First-principles data

| Formula | Symmetry | Method | Result |
|---|---|---|---|
| Y4MgIn2 | R-3m | r2SCAN | field gradient Vzz (Mg) -0.19 ×10²¹ V/m²; field gradient's asymmetry (Mg) 0.00; quadrupole coupling size (Mg) 0.919 MHz; highest NQR line (Mg) 0.276 MHz; field gradient Vzz (In) -0.14 ×10²¹ V/m²; field gradient's asymmetry (In) 0.00 |
| Sr-Pd-Ga compound SrPd2Ga5 | Immm, No. 71 | r2SCAN | field gradient Vzz (Sr) 5.06 ×10²¹ V/m²; field gradient's asymmetry (Sr) 0.06; quadrupole coupling size (Sr) 37.3 MHz; highest NQR line (Sr) 6.22 MHz; field gradient Vzz (Pd) -1.38 ×10²¹ V/m²; field gradient's asymmetry (Pd) 0.96 |
| ordered PdGe0.5Si0.5 | Pmn21, No. 31 | r2SCAN | field gradient Vzz (Ge) -6.72 ×10²¹ V/m²; field gradient's asymmetry (Ge) 0.10; quadrupole coupling size (Ge) 31.8 MHz; highest NQR line (Ge) 5.30 MHz; field gradient Vzz (Si) -2.40 ×10²¹ V/m²; field gradient's asymmetry (Si) 0.44 |
| nickel palladium silicide (Ni7PdSi8) | P-1, No. 2 | r2SCAN | field gradient Vzz (Pd) 3.65 ×10²¹ V/m²; field gradient's asymmetry (Pd) 0.29; quadrupole coupling size (Pd) 58.2 MHz; highest NQR line (Pd) 17.2 MHz |
| Mg-Pd-Ag compound Mg5Pd4Ag | P4/mmm, No. 123 | r2SCAN | field gradient Vzz (Ag) 1.30 ×10²¹ V/m²; field gradient's asymmetry (Ag) 0.00 |
| La-Pd-Al compound La2Pd6Al | R-3m, No. 166 | r2SCAN | field gradient Vzz (La) -1.13 ×10²¹ V/m²; field gradient's asymmetry (La) 0.00; quadrupole coupling size (La) 5.63 MHz; highest NQR line (La) 1.21 MHz; field gradient Vzz (Pd) -10.6 ×10²¹ V/m²; field gradient's asymmetry (Pd) 0.78 |
| Y3ZnGa3Ge2 | P-62m | r2SCAN | field gradient Vzz (Y) 3.47 ×10²¹ V/m²; field gradient's asymmetry (Y) 0.39; field gradient Vzz (Zn) -2.09 ×10²¹ V/m²; field gradient's asymmetry (Zn) 0.00; quadrupole coupling size (Zn) 6.17 MHz; highest NQR line (Zn) 1.85 MHz |
| cadmium nickel plutonium oxide (CdNiPuO6) | C2/c, No. 15 | r2SCAN+U | field gradient Vzz (Cd) 5.11 ×10²¹ V/m²; field gradient's asymmetry (Cd) 0.80; field gradient Vzz (Ni) -4.00 ×10²¹ V/m²; field gradient's asymmetry (Ni) 0.08; quadrupole coupling size (Ni) 15.7 MHz; highest NQR line (Ni) 7.83 MHz |
| Ca-Mg-Zn compound CaMg3Zn3 | P63/m, No. 176 | r2SCAN | field gradient Vzz (Ca) -0.95 ×10²¹ V/m²; field gradient's asymmetry (Ca) 0.00; quadrupole coupling size (Ca) 0.938 MHz; highest NQR line (Ca) 0.201 MHz; field gradient Vzz (Mg) 0.31 ×10²¹ V/m²; field gradient's asymmetry (Mg) 0.51 |
| Y-Pd-Sn compound Y2PdSn | P21/m, No. 11 | r2SCAN | field gradient Vzz (Pd) 13.0 ×10²¹ V/m²; field gradient's asymmetry (Pd) 0.35; quadrupole coupling size (Pd) 207 MHz; highest NQR line (Pd) 60.7 MHz; field gradient Vzz (Sn) -4.02 ×10²¹ V/m²; field gradient's asymmetry (Sn) 0.16 |
| Mg17Zn11Si | Cm | r2SCAN | field gradient Vzz (Si) -0.70 ×10²¹ V/m²; field gradient's asymmetry (Si) 0.46 |
| barium platinum indium oxide (Ba2PtInO6) | R-3m, No. 166 | r2SCAN | field gradient Vzz (In) -1.19 ×10²¹ V/m²; field gradient's asymmetry (In) 0.00; quadrupole coupling size (In) 22.2 MHz; highest NQR line (In) 3.69 MHz |